amorphous-phase InGaZnO₄, O atom (bonded to 1 In and 3 Zn; 3.10 Å from the defect) at an O vacancy (charge 0; the missing O was bonded to 1 Ga and 3 Zn; nearest metals Zn at 1.7 Å, Zn at 1.8 Å, Ga at 1.8 Å, Zn at 2.6 Å and In at 3.4 Å) by LAK on r2SCAN geometries (remark: such values missed their lab check; a learned potential made the glass) → quadrupole coupling C_Q of ¹⁷O -1.73 MHz